Computed values

Q: What does rev-vdW-DF2 give for subsurface interstitial H under the Si-terminated hexagonal MoSi2(10-11) surface (1.4 H atoms/nm², most stable site 2.15 to 4.3 Å deep)?
A: The H height above the topmost atoms of the clean surface is -3.31 Å, the d_min(H–Si) is 1.77 Å, the d_min(H–Mo) is 1.83 Å and the net charge on hydrogen (Bader partitioning) is -0.50 e.